First-principles data

compound	system	functional	remark	result
AlCl adsorbed on Mo(110)	supercell area of 1.12 nm²	RPBE//rev-vdW-DF2	not checked against measurements; at best metastable in rev-vdW-DF2; lies above a mixture of thinner and denser layers in rev-vdW-DF2	mean adsorption energy per adsorbate at 5.3 per nm² (negative values mean binding) -2.43 eV
layer of adsorbed PF₃ on β-Mo₂N(001) with mixed Mo/N termination	supercell area of 1.08 nm²	optB88-vdW//rev-vdW-DF2	not checked against measurements; a forced packing, past saturation	mean adsorption energy per adsorbate at 6.5 per nm² (negative values mean binding) -0.97 eV
1,3-cyclohexadiene overlayer on ruthenium(0001)	1.59 nm² cell, chd: 1,3-cyclohexadiene	RPBE//rev-vdW-DF2	not checked against measurements; at best metastable in rev-vdW-DF2; a forced packing, past saturation	mean adsorption energy per adsorbate at 5.0 per nm² (negative values mean binding) 1.45 eV
CO adsorbed on Rh(111)	supercell area of 1.01 nm²	optB88-vdW//rev-vdW-DF2	the surface itself rearranges; a forced packing, past saturation	mean adsorption energy per adsorbate at 16.9 per nm² (negative values mean binding) -0.99 eV
an adlayer of cod on Ir(211)	1.09 nm² cell, cod: 1,5-cyclooctadiene	optB88-vdW//rev-vdW-DF2	not checked against measurements	mean adsorption energy per adsorbate at 0.9 per nm² (negative values mean binding) -3.17 eV; mean adsorption energy per adsorbate at 1.8 per nm² (negative values mean binding) -2.93 eV; mean adsorption energy per adsorbate at 2.7 per nm² (negative values mean binding) -2.43 eV
an adlayer of vtms on Al-terminated θ-CuAl2(001)	1.46 nm² cell, vtms: vinyltrimethylsilane, SiC5H12	RPBE//rev-vdW-DF2	not checked against measurements; a forced packing, past saturation	mean adsorption energy per adsorbate at 4.8 per nm² (negative values mean binding) 2.71 eV
an adlayer of CH3 on Al-terminated γ-TiAl(110)	1.37 nm² cell	RPBE//rev-vdW-DF2	not checked against measurements; the surface itself rearranges; at best metastable in rev-vdW-DF2; lies above a mixture of thinner and denser layers in rev-vdW-DF2; may be far too high, as forms that rebuild the surface were set aside	mean adsorption energy per adsorbate at 13.9 per nm² (negative values mean binding) -0.78 eV
CH₃ adlayer on the Ni-terminated δ-Ni₂Si(100) surface (lattice parameters b < a < c)	supercell area of 1.05 nm²	r2SCAN+rVV10//rev-vdW-DF2	not checked against measurements; the surface itself rearranges	mean adsorption energy per adsorbate at 11.5 per nm² (negative values mean binding) -1.40 eV
N(CH₃)₃* on Al/Sc-terminated Al₃Sc(111)	supercell area of 1.16 nm²	optB88-vdW//rev-vdW-DF2	not checked against measurements	mean adsorption energy per adsorbate at 0.9 per nm² (negative values mean binding) -1.09 eV; mean adsorption energy per adsorbate at 1.7 per nm² (negative values mean binding) -1.04 eV; mean adsorption energy per adsorbate at 2.6 per nm² (negative values mean binding) -1.01 eV; mean adsorption energy per adsorbate at 3.4 per nm² (negative values mean binding) -0.99 eV
adlayer of tmeda on Co(0001)	1.33 nm² cell, tmeda: tetramethylethylenediamine	optB88-vdW//rev-vdW-DF2	not checked against measurements	mean adsorption energy per adsorbate at 0.8 per nm² (negative values mean binding) -1.64 eV; mean adsorption energy per adsorbate at 1.5 per nm² (negative values mean binding) -1.48 eV; mean adsorption energy per adsorbate at 2.3 per nm² (negative values mean binding) -1.29 eV; mean adsorption energy per adsorbate at 3.0 per nm² (negative values mean binding) -1.15 eV
C₆H₆-covered Si-terminated tetragonal WSi₂(112)	supercell area of 1.66 nm²	RPBE//rev-vdW-DF2	not checked against measurements; a forced packing, past saturation; lies above a mixture of thinner and denser layers in rev-vdW-DF2	mean adsorption energy per adsorbate at 3.0 per nm² (negative values mean binding) 1.26 eV
an adlayer of CO on Si-terminated TiSi(210) (axes b < c < a)	0.97 nm² cell	RPBE//rev-vdW-DF2	not checked against measurements; at best metastable in rev-vdW-DF2; a forced packing, past saturation	mean adsorption energy per adsorbate at 16.4 per nm² (negative values mean binding) 0.18 eV
adlayer of cod on Si-terminated PtSi(011) (axes b < a < c)	1.58 nm² cell, cod: 1,5-cyclooctadiene	RPBE//rev-vdW-DF2	not checked against measurements	mean adsorption energy per adsorbate at 0.6 per nm² (negative values mean binding) -0.98 eV; mean adsorption energy per adsorbate at 1.9 per nm² (negative values mean binding) -0.89 eV; mean adsorption energy per adsorbate at 2.5 per nm² (negative values mean binding) -0.86 eV; mean adsorption energy per adsorbate at 3.2 per nm² (negative values mean binding) -0.07 eV
AlCl* on Al/Rh-terminated RhAl(110)	supercell area of 1.01 nm²	rev-vdW-DF2	not checked against measurements	mean adsorption energy per adsorbate at 7.9 per nm² (negative values mean binding) -2.83 eV; mean adsorption energy per adsorbate at 8.9 per nm² (negative values mean binding) -2.69 eV
an adlayer of NO on Sc/Si-terminated ScSi(010) (axes c < a < b)	1.16 nm² cell	r2SCAN+rVV10//rev-vdW-DF2	not checked against measurements; at best metastable in rev-vdW-DF2	mean adsorption energy per adsorbate at 0.9 per nm² (negative values mean binding) -3.49 eV
an adlayer of CH3 on Cu(111)	0.9 nm² cell	optB88-vdW//rev-vdW-DF2	-	mean adsorption energy per adsorbate at 8.9 per nm² (negative values mean binding) -1.47 eV; mean adsorption energy per adsorbate at 10.0 per nm² (negative values mean binding) -1.39 eV